{"compound": "single Zr atom on freestanding pristine monolayer 1T-HfSe2", "system": "initial adsorption site, periodic layer of 48 atoms per supercell", "method": "HSE06+rVV10 on r²SCAN+rVV10 geometries", "highest filled level relative to the vacuum (on the atom's side) [eV]": -5.06, "lowest empty level relative to the vacuum (on the atom's side) [eV]": -4.36}